| crystal | symmetry | system | theory | remark | ionization potential (IP) [eV] |
|---|---|---|---|---|---|
| InI₂(001) surface | Pnna | d_slab = 16.6 Å | PBEsol | - | 5.93 |
| La₃PAs₂(100) surface | Immm | d_slab = 8.6 Å | PBEsol | - | 3.42 |
| Bi₂S₃(0001) surface | R-3c | d_slab = 12.4 Å | HSE06 | - | 5.19 |
| Sb3AsS6 | P21/m | sheet, 1 layer | rVV10 | - | 5.53 |
| KIrSe₂(11-20) surface | R-3m | d_slab = 7.7 Å | HSE06 | - | 4.04 |
| HfZrVS₆ | R3 | isolated sheet, 2-layer slab | HSE06+D3(BJ) | - | 6.72 |
| BeZnS₂ | - | slab model of the (11-20) surface, slab thickness ca. 7 Å, Miller indices {110} in the underlying cubic lattice, Se substitution at the outermost S positions | HSE03 | - | 6.72 |
| InAl₂As₂Sb(100) surface | I-4m2 | d_slab = 10.6 Å | TASK | - | 5.15 |
| PdP2S6 | C2 | sheet, 2 layers | HSE06+D3 | - | 6.74 |
| Cs₂RuCl₆(110) surface | Fm-3m | d_slab = 10.7 Å | HSE06 | - | 6.93 |
| Na₅GaGe₂(001) surface | P2₁/m | d_slab = 8.1 Å | PBEsol | - | 2.69 |
| KNCO(11-20) surface | R3m | d_slab = 10.4 Å | HSE06 | - | 6.47 |
| CsClF₂(100) surface | C2/m | d_slab = 12.5 Å | HISS+SOC | - | 8.92 |
| YHSe₂ | P2₁/m | isolated sheet, 2-layer slab | HLE17 | - | 7.49 |
| LaBS3 | P21/m | (100) surface, 10.0 Å film | r2SCAN | - | 5.87 |
| HfTeH₂(11-20) surface | R3m | d_slab = 5.3 Å | MS0 | - | 4.99 |
| In₃Ga₂AsSb₄(100) surface | Imm2 | d_slab = 8.9 Å | PBEsol | - | 4.56 |
| Pt₃Sn₂SeS₉ | Cm | isolated sheet, 2-layer slab | SCAN+rVV10 | doubtful | 6.16 |
| Ti₂Pd₂GaBi(110) surface | I-42d | d_slab = 4.3 Å | HSE06 | - | 4.33 |
| Sb₂SSe₂ | R-3m | isolated sheet, layer number N = 1 | HSE06+D3 | - | 5.74 |
| NaAlH₄(101) surface | I4₁/a | d_slab = 13.5 Å | HISS | - | 6.89 |
| InSbSe₃ | - | isolated sheet | HSEsol | doubtful | 5.56 |
| UOSe(100) surface | P4/nmm | d_slab = 5.7 Å | r2SCAN | - | 4.42 |
| MnSe₂O₅(001) surface | C2/c | d_slab = 10.2 Å | HSE06 | - | 6.34 |